crystal & system & method & remark & l = 0 component of the spin population in the atom's PAW augmentation sphere [electrons] & p-projected spin density integrated over the atomic PAW sphere [electrons] \\
\hline
low-density a-InGaZnO$_{4}$ (ρ = 5.53 g/cm³) & O atom (neighbours Ga at 1.84 Å (which has 4 O), Zn at 1.85 Å (4 O), Zn at 1.96 Å (4 O); H at 2.24 Å; 2.24 Å from the defect) at interstitial H (charge 0; as H on metal; nearest metals Zn at 1.7 Å, Zn at 1.7 Å, Ga at 3.0 Å, Zn at 3.3 Å and In at 3.4 Å) & r2SCAN meta-GGA & a learned potential made the glass; the structure isn't a minimum in HSE06; this form is never the stable one in HSE06 & 0.007 & 0.120 \\